Within PBEsol, lithium hexafluoroaurate (LiAuF6) (R-3, No. 148) (-1.6% biaxial strain in the (0001) plane) is found to have a lowest optical phonon at the zone centre (negative if imaginary) of 111.8 cm⁻¹.
Within GFN1-xTB (tight binding), SiSn (Pmma) is found to have a lowest optical phonon at the zone centre (negative if imaginary) of 14.14 cm⁻¹.
Within PET-OMAD-S (machine-learned potential), Na4AsBr (I4/mmm, No. 139) (-2% biaxial strain in the (001) plane) is found to have a lowest optical phonon at the zone centre (negative if imaginary) of 29.40 cm⁻¹.
ScInAlN3 (I4mm, No. 107) was studied in PET-OMat-S (machine-learned potential), where its lowest optical phonon at the zone centre (negative if imaginary) equals -167.9 cm⁻¹.
gamma-germanium nitride (+1.5% biaxial strain in the (001) plane, other dimensions held) was studied in PBEsol, where its lowest optical phonon at the zone centre (negative if imaginary) equals 138.7 cm⁻¹.
Within MACE-MPA-0 (machine-learned potential), TaNbN2 (P-6, No. 174) is found to have a lowest optical phonon at the zone centre (negative if imaginary) of -41.78 cm⁻¹.
Within LDA, As3Sb (Pm, No. 6) is found to have a lowest optical phonon at the zone centre (negative if imaginary) of 65.38 cm⁻¹.
In3GaSe2S2 (R3m, No. 160) was studied in MACE-MPA-0+D3(BJ) (machine-learned potential), where its lowest optical phonon at the zone centre (negative if imaginary) equals 20.66 cm⁻¹.
A 2D sheet of BiSbTe3 (+6% biaxial strain in its plane) was studied in PET-OMAD-S (machine-learned potential), where its lowest optical phonon at the zone centre (negative if imaginary) equals 40.53 cm⁻¹.
Within MACE-MPA-0 (machine-learned potential), LiAgCS3 (Cc) is found to have a lowest optical phonon at the zone centre (negative if imaginary) of 37.99 cm⁻¹.
octalithium stannate (Li8SnO6) (R-3, No. 148) was studied in PBEsol, where its lowest optical phonon at the zone centre (negative if imaginary) equals 194.1 cm⁻¹.
AgBSn (P6_3/mmc, No. 194) was studied in PET-OMAD-S (machine-learned potential), where its lowest optical phonon at the zone centre (negative if imaginary) equals -66.78 cm⁻¹.